DFT results

Si3N4, recoiling N atom, β-Si3N4 structure, off the threefold axes, bonded to 3 Si, 182-atom cell at 0 K, kicked about 3° off the line of one of its bonds, towards that neighbour, 3° from pointing at a bonded neighbour, 90° from the c axis, on a line that passes 0.1 Å from the Si atom 1.7 Å ahead, one trajectory after a recoil of 46.9 eV by r²SCAN molecular dynamics → kinetic energy of the struck atom (at 293.87 fs) 0.30 eV